{"formula": "intermetallic Y2Fe3Co14", "sg": "R-3m, no. 166", "xc": "DFT-r2SCAN", "net magnetic moment μ [μB per atom]": 1.64}
{"formula": "Cs2RbAs", "sg": "F-43m", "xc": "DFT-r2SCAN", "net magnetic moment μ [μB per atom]": 0.00}
{"formula": "cesium calcium magnesium fluoride (Cs2CaMgF6)", "sg": "R-3m, no. 166", "xc": "r²SCAN0", "net magnetic moment μ [μB per atom]": 0.00}
{"formula": "CsFeO2", "sg": "Immm", "xc": "r²SCAN+U", "net magnetic moment μ [μB per atom]": 0.00}
{"formula": "Y8Ge3I8", "sg": "R-3m", "xc": "DFT-PBE", "net magnetic moment μ [μB per atom]": 0.00}
{"formula": "V2O5", "sg": "Ima2", "xc": "r²SCAN+rVV10", "net magnetic moment μ [μB per atom]": 0.00}
{"formula": "intermetallic LaRu", "sg": "Pm-3m, no. 221", "xc": "DFT-PBE", "net magnetic moment μ [μB per atom]": 0.00}
{"formula": "lutetium uranium oxide (LuUO4)", "sg": "P4/mmm, no. 123", "xc": "DFT-PBEsol", "remark": "the magnetic order is undecided", "net magnetic moment μ [μB per atom]": 0.17}